First-principles data

Calculations on Al₃GaZn₁₂Sb₈Te₁₀ (P2₁, #4) with r²SCAN+rVV10 yield a shear modulus of 27 GPa and a Young modulus of 68 GPa.
Calculations on the (134̄1) surface of VGa₃O₇ (R3m, #160) with r²SCAN yield a surface energy of 1.0 J/m2.
With revTPSS, we obtain for NiMgCa₄ (F4̄3m, #216) a magnetic moment per atom of 0.0 μB per atom.
Calculations on the (001) surface of Sr₃Ba₂P₃H (C2/m, #12) with r²SCAN (remark: may be polar) yield a surface energy of 0.8 J/m2.
With r²SCAN+rVV10, we obtain for the (0001) surface of Pt₂Li (R3̄m, #166) a work function Φ of 5.9 eV.
Calculations on the (100) surface of Te₇S₂ (C2, #5) with r²SCAN+rVV10 yield a surface energy of 0.2 J/m2.
With HSE, we obtain for PdO2 (Pbcn) a theoretical smallest direct gap of 1.93 eV.
With r²SCAN, we obtain for Li2ZnGa (F-43m) a ΔHf of -0.3 eV atom⁻¹.
With r²SCAN, we obtain for the (111) surface of RhGa3 (P42/mnm) a surface energy of 0.9 J/m2.
With r²SCAN+rVV10, we obtain for the (103) surface of Sn₄GaInK₂ (P2₁2₁2₁, #19) (remark: perhaps lowered by a distortion) a surface energy of 0.6 J/m2.
With r²SCAN, we obtain for AlAu₂Sr (Pnma, #62) an incompressibility of 70 GPa.
Calculations on the (112̄0) surface of Al₆CuGe₂ (P6̄2m, #189) with r²SCAN yield a surface energy of 0.8 J/m2.